First-principles data

- AgLi2AsS4 (space group No. 121): PET-OMAD-S (machine-learned potential) minimum optical phonon frequency ω_min at the Γ point (imaginary modes negative) 58.02 cm-1, lattice thermal conductivity at 300 K, averaged over x, y and z 1.942 W/(m K), phonon thermal conductivity κph in the plane normal to c at 300 K 2.118 W/(m K), κL along the c axis at 300 K 1.589 W/(m K), lattice thermal conductivity (κxx + κyy + κzz)/3 at 300 K with one isotope per element 1.950 W/(m K)
- In6P5As (space group No. 21): r²SCAN minimum optical phonon frequency ω_min at the Γ point (imaginary modes negative) 60.68 cm-1, lattice thermal conductivity at 300 K, averaged over x, y and z 41.04 W/(m K), lattice thermal conductivity (κxx + κyy + κzz)/3 at 300 K with one isotope per element 41.25 W/(m K)